Calculated properties

Q: What does r2SCAN+rVV10 give for ordered In0.875Al0.125As (No. 5)?
A: The bulk modulus K is 62 GPa.

Q: What does r2SCAN give for the mercury zirconium oxide HgZrO3 (No. 167)?
A: The magnetic moment is 0.0 μB per atom.

Task: estimate the r2SCAN result for the lanthanum silver aluminum oxide LaAg8Al7O16 (No. 166).
Answer: average volume per atom 12 Å3/atom

Task: estimate the r2SCAN result for the magnesium titanium oxide Mg6TiO8 (No. 225).
Answer: modulus of elasticity in shear 109 GPa and Young's modulus E 263 GPa

Q: What does r2SCAN+rVV10 give for BiAsS3 (No. 62)?
A: The formation energy is -0.3 eV/atom.

Q: What does r2SCAN give for the lanthanum niobium nickel silicide LaNbNi2Si2 (No. 187)?
A: The average volume per atom is 17 Å3/atom.

Q: What does r2SCAN give for silver nickelate (AgNiO2) (No. 8)?
A: The density ρ is 6.78 g/cm3, the energy above the lowest-energy combination of other phases is 90 meV/atom, the crystal binding energy relative to isolated atoms is 4.02 eV/atom and the electronic DOS g(E_F) is 0.31 per eV per atom.

Q: What does r2SCAN give for Ba2Pd3PtTl2In2 (No. 5)?
A: The average volume per atom is 25 Å3/atom.

Task: estimate the r2SCAN+rVV10 result for ordered Ga0.875Al0.125P (No. 216).
Answer: formation energy -0.5 eV/atom

Q: What does r2SCAN+rVV10 give for the sodium tin nitride NaSnN (No. 156)?
A: The formation energy is -0.2 eV/atom.

Q: What does r2SCAN give for KSc2Hf3B8O2 (P-3m1)?
A: The average volume per atom is 11 Å3/atom.

Task: estimate the r2SCAN result for the (001) face of intermetallic Mg5RhPd5Pb (No. 129) (remark: on (001), S nearest to Pb, H to Rh).
Answer: dissociative adsorption barrier of gas-phase H2S (r2SCAN) 0.36 eV, r²SCAN barrier height ΔE‡ for dissociating adsorbed H2S 0.52 eV and H2S dissociation TS energy (r2SCAN) 0.36 eV